Within r²SCAN+D3(BJ), a sheet of ZrSnTe4 (-0.8% biaxial strain in its plane) is found to have a density of states within about 0.2 eV of the Fermi energy of 0.247 states/eV per atom, a strain-induced change in total energy of 1.030 meV per atom and an average in-plane stress (tensile positive) of -0.497 N/m.

Within LDA, rutile VO$_2$ (P4$_2$/mnm) is found to have a density of states within about 0.2 eV of the Fermi energy of 0.652 states/eV per atom, a spin polarization around the Fermi energy of 56.52 % and a largest atomic spin magnetic moment of 0.827 μ_B.

Within PBE+U, HfWO$_4$ (Cmmm) is found to have a density of states within about 0.2 eV of the Fermi energy of 0.703 states/eV per atom.

Within GGA-PBE, ZnSiBi$_2$ (P3m1) is found to have a density of states within about 0.2 eV of the Fermi energy of 0.336 states/eV per atom and an average electron speed at the Fermi level of 4.026 10⁵ m/s.